DFT results

[SevenNet-0 (machine-learned potential)] rhombohedral TiZn6 (space group R-3m, No. 166), (0001) facet, 20.7-Å-thick slab: surface energy = 0.73 J m⁻²
[PBEsol] tetragonal FeCo3Ga2 (space group P4/mmm, No. 123), (110) facet, 8.0-Å-thick slab: surface energy = 2.00 J m⁻²
[WC] tetragonal Rh4InSn6 (space group I-42m, No. 121), (001) facet, 9.7-Å-thick slab (remark: doubtful: it includes the strain energy of another functional's geometry): surface energy = 1.08 J m⁻²
[AM05] orthorhombic HfNb2Sb (space group Cmcm, No. 63), (001) facet, 3.6-Å-thick slab (remark: doubtful: it includes the strain energy of another functional's geometry): surface energy = 2.09 J m⁻²
[HSE06] orthorhombic Y2Au (space group Pnma, No. 62), (001) facet, 13.3-Å-thick slab (remark: doubtful: it includes the strain energy of another functional's geometry): surface energy = 1.18 J m⁻²
[r2SCAN] orthorhombic SrNiIn4 (space group Cmcm, No. 63), (110) facet, 12.9-Å-thick slab: surface energy = 0.82 J m⁻²
[HISS] monoclinic MgBe2Te3 (space group Cc, No. 9), (010) facet, 18.9-Å-thick slab (remark: doubtful: it includes the strain energy of another functional's geometry): surface energy = 0.41 J m⁻²
[PBEsol] monoclinic Ga4SiO8 (space group C2/m, No. 12), (001) facet, 7.5-Å-thick slab: surface energy = 1.33 J m⁻²